First-principles data

## Hf<sub>2</sub>NbB<sub>2</sub> in P4/mbm, #127
r2SCAN meta-GGA results
computed electronic band gap E<sub>g</sub> with SOC included: 0.00 eV

## ordered BiSb<sub>0.5</sub>As<sub>0.5</sub> in R3m, #160
HSE06 hybrid DFT results
computed electronic band gap E<sub>g</sub> with SOC included: 0.00 eV

## Hf<sub>2</sub>NiPtCu<sub>2</sub>Al<sub>2</sub> in P-4m2, #115
r2SCAN meta-GGA results
computed electronic band gap E<sub>g</sub> with SOC included: 0.00 eV

## PbHgO<sub>3</sub> in R-3, #148
r2SCAN meta-GGA results
computed electronic band gap E<sub>g</sub> with SOC included: 0.00 eV

## Sr4NiSb3O12 in Im-3m
r²SCAN+U results
computed electronic band gap E<sub>g</sub> with SOC included: 0.00 eV

## Cs<sub>2</sub>Pt<sub>3</sub>O<sub>8</sub> in C2/m, #12
r2SCAN meta-GGA results
computed electronic band gap E<sub>g</sub> with SOC included: 0.00 eV

## In<sub>3</sub>S<sub>4</sub> in Fd-3m, #227
HSE06 hybrid DFT results
computed electronic band gap E<sub>g</sub> with SOC included: 0.00 eV

## MoPt2Ge2Si in Pmc21
r2SCAN meta-GGA results
computed electronic band gap E<sub>g</sub> with SOC included: 0.00 eV